First-principles data

According to DFT (r2SCAN), Ti<sub>2</sub>Ta<sub>4</sub>Cr<sub>11</sub>Si in P-3m1 has a density of 9.71 g/cc, an energy above the convex hull of competing phases of 71 meV atom⁻¹, a cohesive energy (E<sub>coh</sub>) of 4.73 eV atom⁻¹ and a total DOS at the Fermi energy of 0.45 per eV per atom.
According to r2SCAN+rVV10, MnTaNb<sub>2</sub>S<sub>6</sub> in P1 has a density of 5.51 g/cc, an energy above the convex hull of competing phases of 108 meV atom⁻¹, a cohesive energy (E<sub>coh</sub>) of 5.60 eV atom⁻¹ and a total DOS at the Fermi energy of 0.20 per eV per atom.
At the DFT (r2SCAN) level, AgTaS<sub>3</sub> in Cc shows a density of 5.89 g/cc, an energy above the convex hull of competing phases of -10 meV atom⁻¹ and a cohesive energy (E<sub>coh</sub>) of 4.72 eV atom⁻¹. In the lab, AgTaS3 (phase not stated) shows a density of 6.82 g/cm³ (orthorhombic, layered).
At the r2SCAN+rVV10 level, LaLuTe3 in Pnma shows a density of 7.07 g/cc, an energy above the convex hull of competing phases of 3 meV atom⁻¹ and a cohesive energy (E<sub>coh</sub>) of 4.99 eV atom⁻¹.